gaseous V(NH2)2, name: diamidovanadium / CCSD(T)//ωB97X-D3(BJ) (remark: not checked against measurements) / ionization energy without geometry relaxation: 7.27 eV / adiabatic IP: 6.89 eV / electron affinity (vertical): 0.28 eV
Al on Zr's site in a stack of amorphous ZrO2 between TiN(001) electrodes with 5.2 more O per nm², 8.4 Å from the electrode's outer plane at interface 1, in the amorphous ZrO2, at a site bonded to 6 O, 8.6×10¹³ per cm² / LAK (remark: one site in one model; includes a wider rearrangement of the stack; not checked against measurements) / formation enthalpy at the electrode's Fermi energy, relative to fcc Al and hcp Zr metals: 2.03 eV
the aqueous cleavage of the Si-O bond of Si(OH)3-OB(OH)3⁻ (a cluster model of borosilicate glass) by F⁻, 3 further explicit waters, etchant at 1 mol/L, associative path / ωB97M-V/SMD//B3LYP-D4 (remark: this method missed its lab check; continuum solvation is poor at so high a charge) / Gibbs free energy barrier at 25 °C (largest rise from the reactants or any preceding minimum): 81.0 kJ mol⁻¹ / log10(k$_{Eyring}$/s⁻¹) per bond at 25 °C with 1 mol/L etchant: -1.4 / log10 k$_{Eyring}$ (second order, per bond, k in L mol⁻¹ s⁻¹, dilute limit, 25 °C): -1.4
alpha-Si$_{3}$N$_{4}$, interstitial platinum atom (Pt$_{i}$) / G₀W₀@r2SCAN + r2SCAN relaxation energies (remark: a lower state may be missing; spin-orbit coupling matters here, and is left out; less sure for a partly filled d or f shell; a charge may not be stable; the host's gap may be too narrow; not converged with the cell's size; not checked against measurements) / (−/0) thermodynamic transition level above the valence band edge: 4.76 eV / (2−/−) thermodynamic transition level above the valence band edge: 4.82 eV
hydroxylated monoclinic HfO2(-111), with 2.3 terminal OH and 2.3 bridging OH per nm², surface Hf atom (bonded to 7 O; 2.2 Å below the surface's top heavy atom; one of 3 alike) / r2SCAN+rVV10 / shortest Hf-O bond distance: 2.07 Å / longest Hf–O bond: 2.24 Å
amorphous InGaZnO_x (In/Ga/Zn molar ratio 4/1/1), In atom (bonded to 4 O; 3.51 Å from the defect) at an O vacancy (charge 0; the missing O was bonded to 4 In; nearest metals In at 1.7 Å, In at 1.9 Å, In at 2.4 Å, In at 2.7 Å and In at 3.5 Å) / LAK on r2SCAN geometries (remark: such values missed their lab check, which had only other elements; a learned potential made the glass) / ¹¹⁵In quadrupole coupling C_Q (eQV_zz/h): -160 MHz
H interstitial in 2:2:1 (In:Ga:Zn) amorphous In-Ga-Zn oxide, mean over sites / HSE06 + transition-state theory with r2SCAN prefactors (remark: a learned potential made the glass; not checked against measurements) / log10 k$_{hop}$(100 °C) in s⁻¹, minimum-E$_{a}$ H⁺ transfer to a neighbouring O, defect charge +1: 5.1 / log10 k$_{hop}$(250 °C) in s⁻¹, minimum-E$_{a}$ H⁺ transfer to a neighbouring O, defect charge +1: 7.2 / log10 k$_{hop}$(400 °C) in s⁻¹, minimum-E$_{a}$ H⁺ transfer to a neighbouring O, defect charge +1: 8.5
amorphous C$_{96}$H$_{54}$ (a-C:H, [H] = 36 at.%), one Ne atom, at one cell's lowest site, centred 2.38 Å from the nearest atom of the undisturbed glass, closest contact Ne to H 2.43 Å, at rest / r2SCAN+rVV10 (remark: the glass is a bond-switching model) / Bader atomic charge Q(Ne): -0.03 e / greatest distance moved by any atom of the glass: 0.07 Å / strain energy of the glass network: 0.01 eV
TaCl5 adsorbed on amorphous InGaZnO4 with 6.9 OH per nm², coverage 0.86 per nm², reacted: split into TaCl4 (on In and O) and Cl (on Ga), 1 Ta-Cl bond opened / ωB97M-V//r2SCAN+rVV10 (remark: not checked against measurements; one small patch, and a learned potential made the glass; the surface is metastable, as it has a lower form; other products may be lower) / reactive adsorption energy from the gas (negative if exothermic): -3.47 eV
dissociation of [Rh(H$_{2}$O)$_{6}$]³⁺ into [Rh(OH)(H$_{2}$O)$_{5}$]²⁺ and H⁺ in water / LC-ωPBE-D3(BJ)/SMD//B3LYP-D4 with no outer waters and a literature proton hydration energy (remark: the same calculation in ωB97M-V/SMD missed its lab check; the method's mean absolute error on like measurements is 4.1 log units) / acidity constant pK_a at 25 °C: -2.3
non-crystalline Al$_{2}$O$_{3}$ with 7.2 surface OH groups per square nanometer, MoO2Cl2 adsorbed on a full inhibitor layer of iodoethane (bound by EtI + H* → C2H5* + HI; 4.5 per nm²), less one molecule per cell,, 1.11 nm² cell, gas at 10 Pa / transition-state theory on ωB97M-V//r2SCAN+rVV10 (remark: not checked against measurements; one patch of a glass that a learned potential made; the slab has a lower form; with estimated vibrations) / log10 θ$_{eq}$ of the intact molecule at 400 °C, neglecting reactions: -4.6
bare C54-TiSi$_{2}$(001) slab, reaction [C4H9O3P]H* + HfCl4 → [C4H9O3P]HfCl3* + HCl at a full inhibitor layer of butylphosphonic acid (bound by BuPO3H2 → PC4H10O3* + H*; 3.8 per nm²), 1.57 nm² cell, gas at 10 Pa / transition-state theory on r2SCAN+rVV10 (remark: not checked against measurements; the slab has a lower form; with estimated vibrations) / Arrhenius activation energy of the surface reaction starting from the adsorbed state at 250 °C: 0.60 eV / log10 of the frequency factor for reaction of the adsorbed molecule in s⁻¹ at 250 °C: 13.1 / log k (base 10, k in s⁻¹) for the surface reaction from the adsorbed state at 250 °C: 7.3 / log10 of the probability of reaction per gas-surface collision at 250 °C: 0.0